First-principles data

compound & space group & system & theory & calculated bandgap energy [eV] & lab value \\
\hline
γ-TiAl & P4/mmm & (110) facet, film 17.9 angstroms in thickness & PBE & 0.0 & bulk TiAl (phase not stated): band gap = 0 eV (metallic, no gap) \\